DFT (PBEsol) predicts that bcc sodium (+6.75% shear strain between [110] and [001]) has an electron-phonon resistivity at 300 K of 4 μΩ cm. When unstrained Na (Im-3m) is measured, the resistivity is 4.76 μΩ cm (298 K). DFT (PBEsol) gives SnSi3 [P-4m2] (-2.4% uniaxial strain along [100]) a Hill shear modulus of 44.05 GPa, a Young's modulus (Voigt–Reuss–Hill average) of 111.7 GPa, an energy relative to the unstrained structure of 5.460 meV atom⁻¹, an applied uniaxial stress (σ > 0 for tension) of -3.067 GPa, a Poisson's ratio (Voigt–Reuss–Hill average) of 0.268 and a polycrystalline P-wave velocity of 6.140 km/s. HSE06 hybrid DFT predicts that TiSiC2 [P3m1] has a calculated energy band gap of 1.7 eV. DFT-LDA predicts that beta-lithium antimonide (+1% uniaxial strain along [111]) has an energy relative to the unstrained structure of 0.463 meV atom⁻¹ and an applied uniaxial stress (σ > 0 for tension) of 1.055 GPa. PBE+D3(BJ) predicts that Hf1 Se1 Te1 [R3m] has a mean Fermi speed of 2.363 10⁵ m/s. PET-OMat-S (machine-learned potential) predicts that tetragonal lead titanate (-2% biaxial strain in the (001) plane) (remark: doubtful: it relaxed to a cell whose proportions differ from the given one's by over 8%) has an energy relative to the unstrained structure of 6.049 meV atom⁻¹ and a direction-averaged in-plane stress σ$_{ip}$ (positive for tension) of -3.524 GPa. r2SCAN+D3(BJ)-ATM predicts that D022 vanadium trialuminide (+3% uniaxial strain along [110]) has a mean Fermi speed of 2.207 10⁵ m/s, an energy relative to the unstrained structure of 11.84 meV atom⁻¹ and an applied uniaxial stress (σ > 0 for tension) of 8.501 GPa. DFT (PBEsol) gives As2 Ba1 Mg2 [C2/m] a θ$_D$^el of 317.9 K.